Simulation summary

- W3MoS4Te4 (space group Pm): DFT (PBEsol) density of states within about 0.4 eV of the Fermi level 0.320 states/eV per atom